Simulation summary

According to vdW-DF-cx, 1T-ZrSe<sub>2</sub> [No. 164] (lattice fixed to that of SnSe<sub>2</sub>) has a polycrystalline shear modulus in the Voigt-Reuss-Hill approximation of 23.85 GPa, an isotropic Young's modulus in the Voigt–Reuss–Hill (VRH) scheme of 57.31 GPa, an elastic stiffness constant C<sub>11</sub> of 94.93 GPa, an elastic stiffness constant C<sub>12</sub> of 15.19 GPa and an elastic stiffness constant C<sub>13</sub> of 10.93 GPa.